crystal  symmetry  system  functional  remark  result
B1 magnesium oxide  -  fluorine–boron complex (FO–BMg), charge -1, spin 1/2, about Cs symmetry, nucleus: O with 5 Mg at 1.95 to 2.05 Å, 2.82 Å from the atom with the most spin  DFT-HSE06  -  p-orbital spin population in the atom's PAW sphere 0.025 electrons
2H-aluminum nitride  -  palladium-for-aluminum substitution (PdAl), charge -1, spin 1, about Cs symmetry, nucleus: Al with 4 N at 1.84 to 1.90 Å, 3.17 Å from the atom with the most spin, mean of 2 alike  DFT-HSE06  -  ²⁷Al nuclear quadrupole coupling constant (NQCC) -4.78 MHz; quadrupolar asymmetry parameter η<sub>Q</sub> 0.26; spin density integrated over the atom's Voronoi cell 0.004 electrons; s contribution to the site's PAW-sphere spin magnetisation -0.001 electrons; p-orbital spin population in the atom's PAW sphere -0.001 electrons; d-projected spin magnetization within the atom's PAW sphere 0.003 electrons
(111) face of bare rhodium  -  ordered monolayer of the carboxylic acid C7HF5O2 (R-COOH → RCOO* + ½ H2, R = pentafluorophenyl), areal density 4.02 nm⁻², 2-molecule supercell  BEEF-vdW on rev-vdW-DF2 geometries  this kind of calculation missed its lab check; such changes were mostly too negative  coating-induced work function change 0.32 eV
interstitial F atom in the vicinity of the a-HfO<sub>2</sub>/a-InGa<sub>3</sub>Zn<sub>2</sub>O<sub>8</sub> interface  -  within amorphous InGa<sub>3</sub>Zn<sub>2</sub>O<sub>8</sub>, 5.4 Å off interface 1, attached to 1 Ga in charge state q = +1, to 2 Zn in charge state q = -1  HISS  one site in one model; includes a wider rearrangement of the stack; involves a charge at which the stack's own anions bond to each other; the defect moves or rebonds away from this site; the same calculation in HSE06 missed its lab check  U_eff (q = 0) -1.73 eV
diamond-cubic germanium  Fd-3m  carbon–bismuth complex (CGe–BiGe), at the measured lattice, charge 0, spin 1/2, about C3v symmetry, nucleus: Ge with 4 Ge at 2.44 to 2.46 Å, 3.65 Å from the atom with the most spin, mean of 3 alike  PBEsol on HSE06 geometries  -  spin density integrated over the atom's Voronoi cell 0.013 electrons
HfO<sub>2</sub>/SiO<sub>2</sub> gate stack on Si(001)  -  O atom (bonded to 2 Si at 1.66 to 1.67 Å with an angle of 166°; 5.5 Å from the defect's centre; 2.8 Å into the amorphous SiO2 from the Si/SiO2 interface at the channel's lower face) at an O vacancy (charge 0; 2.6 Å into the amorphous SiO2 from the SiO2/HfO2 interface nearest the channel's lower face) in a stack  HSE06 ΔSCF  atoms' shifts narrowly missed their lab check; one small model of the interface  O 1s XPS peak shift on the binding-energy scale, measured from the mean position inside the defect-free amorphous SiO<sub>2</sub> covering the top of the channel 0.47 eV
surface reaction TiF<sub>4</sub>* → TiF<sub>3</sub>* + F* on aluminum-terminated Al<sub>3</sub>Ti(110) precovered with 5.7 C<sub>2</sub>H<sub>5</sub>/nm²  -  cell cross-section 1.4 nm^2  r²SCAN+rVV10//rev-vdW-DF2  the same calculation in rev-vdW-DF2 missed its lab check on clean surfaces' barriers; the barrier may be too high, as the path starts above the reactants' lowest state; the saddle has no imaginary mode on a rigid slab; the layer rearranges into a higher form than its reference, and a lower one may exist; any barrier to entering the layer is left out  E<sub>a</sub>,app (from the gas-phase reactant) -0.49 eV
amorphous InGaZnO4 (cooled at 270 K/ps)  -  O atom (bonded to 1 In, 1 Ga and 1 Zn; 2.98 Å from the defect) at interstitial H (charge +1; as a hydroxyl; nearest metals Zn at 2.6 Å, In at 2.6 Å, In at 2.7 Å, Zn at 2.9 Å and Ga at 3.2 Å)  LAK on r²SCAN geometries  such values missed their lab check; a learned potential made the glass; includes a lasting rearrangement of the glass  ¹⁷O quadrupole coupling constant (C_Q) 3.13 MHz
non-crystalline In–Ga–Zn oxide with [In]:[Ga]:[Zn] = 1:3:6  -  O atom (bonded to 1 Ga and 3 Zn; 3.16 Å from the defect) at an O vacancy holding one H (charge +1; as H on metal; the missing O was bonded to 4 Zn; nearest metals Zn at 1.8 Å, Zn at 2.1 Å, Zn at 2.7 Å, Zn at 2.8 Å and Ga at 3.5 Å)  HSE06 on r²SCAN geometries  such values missed their lab check; a learned potential made the glass  ¹⁷O quadrupole coupling constant (C_Q) 0.98 MHz
t-Hf<sub>0.5</sub>Zr<sub>0.5</sub>O<sub>2</sub> (110) slab in vacuum (P42/nmc, 6 cation layers)  -  indexing cell 3.6 × 3.6 × 5.2 Å, alternate-plane Hf/Zr order, adsorbate per face: 2 O as peroxide per 26 Å²  LDA on r²SCAN+rVV10 geometries  not checked against measurements; the bare film is only metastable; it may have no barrier to the lower form; only metastable  peroxide formation energy per added O, referenced to the clean slab and O<sub>2</sub> (negative = exothermic) -0.534 eV
gaseous Ru(C6H6)2  -  name: bis(benzene)ruthenium  binary-encounter-Bethe (BEB) theory on G0W0 levels//ωB97X-D3(BJ)  not checked against measurements  electron collisional ionisation rate coefficient in a Maxwellian plasma with kT_e = 2 eV 3.1e-15 m³/s; electron collisional ionisation rate coefficient in a Maxwellian plasma with kT_e = 3 eV 1.6e-14 m³/s; electron collisional ionisation rate coefficient in a Maxwellian plasma with kT_e = 5 eV 7.5e-14 m³/s; electron collisional ionisation rate coefficient in a Maxwellian plasma with kT_e = 10 eV 3.1e-13 m³/s
Al<sub>4</sub>AsSb<sub>3</sub>  P-43m  vanadium-for-aluminum substitution, chemically ordered alloy  DFT-HSE06  this method missed its lab check on levels  emission linewidth at 300 K for hole capture by the -1 charge state 0.22 eV